DFT results

Q: What does LAK give for Al₃In₃P₂N₃Sb (Pmm2, #25) (under biaxial strain of +1% in the (100) plane)?
A: The DOS within ~0.4 eV of E_F is 0.198 states/eV per atom.

Q: What does mBEEF give for Al₃Sb₂As (Cmcm, #63) (+2.4% uniaxial deformation along [001], cell otherwise fixed)?
A: The DOS within ~0.4 eV of E_F is 0.340 states/eV per atom.